Computed values

methylated amorphous SiO2 (a model of SiOCH), with 2.8 Si-CH3 and 1.4 OH per nm², carrying the product of O-H* + Ru(cymene)(chd) → O-Ru(cymene)(chd·H)*, reaction Ru(cymene)(chd·H)* + H2 → Ru(chd·H)(H2)* + cymene (with further changes of bonds), 1.45 nm² cell, gas at 10 Pa by transition-state theory on ωB97M-V//r2SCAN+rVV10 (remark: not checked against measurements; a lower path may exist; one patch of a glass that a learned potential made; the slab may have a lower form; with estimated vibrations) → log10 of the forward rate constant from the adsorbed state (s⁻¹) at 250 °C -3.7
amorphous Al₂O₃ surface bearing 7.2 OH groups per nm², reaction [C6H4N3]* + MoO2Cl2 → Cl* + [C6H4N3]MoO2Cl at a full inhibitor layer of benzotriazole (bound by benzotriazole + OH* → C6H4N3* + H2O; 3.6 per nm²), less one molecule per cell,, supercell area 1.11 nm², p_gas = 10 Pa by transition-state theory on rev-vdW-DF2//r2SCAN+rVV10 (remark: not checked against measurements; from a constrained structure, not a true saddle; one patch of a glass that a learned potential made; the slab has a lower form; with estimated vibrations) → log10 of the forward rate constant from the adsorbed state (s⁻¹) at 400 °C -0.4
NH₂/NH-terminated amorphous Si₃N₄ (4.3 NH₂/nm², 4.3 NH/nm²), reaction [C5H7O2]* + MoCl5 → Cl* + [C5H7O2]MoCl4 at a full inhibitor layer of acetylacetone (enol) (bound by Hacac + NH2* → C5H7O2* + NH3; 3.4 per nm²), less one molecule per cell,, supercell area 1.16 nm², p_gas = 10 Pa by transition-state theory on rev-vdW-DF2//r2SCAN+rVV10 (remark: not checked against measurements; its edge-sharing tetrahedra may be unusually reactive; one patch of a glass that a learned potential made; the slab has a lower form; with estimated vibrations) → log10 of the forward rate constant from the adsorbed state (s⁻¹) at 400 °C -10.9
clean Ru(0001) surface, reaction HfCp(NMe2)3 → Hf(C5H5)(NMe2)2* + NMe2* (HfCp(NMe2)3 = (cyclopentadienyl)tris(dimethylamido)hafnium) at a full inhibitor layer of benzaldehyde (bound by benzaldehyde → C7H5O* + ½ H2; 2.5 per nm²), less one molecule per cell,, supercell area 1.57 nm², p_gas = 10 Pa by transition-state theory on optB88-vdW//r2SCAN+rVV10 (remark: not checked against measurements; with estimated vibrations) → log10 of the forward rate constant from the adsorbed state (s⁻¹) at 250 °C -10.1